{"formula": "V_Si near the polar-face nitrided SiO2–4H-SiC interface", "case": "6.4 Å into the 4H-SiC from interface 2, the C face, (000-1), of 4H-SiC against nitrided SiO2, at a site bonded to 4 C", "xc": "TASK", "remark": "one site in one model; the same calculation in HSE06 missed its lab check", "transition level above valence band of 4H-SiC (-1/-2) [eV]": 1.92, "transition level above valence band of 4H-SiC (-2/-3) [eV]": 2.35, "transition level above valence band of 4H-SiC (-3/-4) [eV]": 2.84}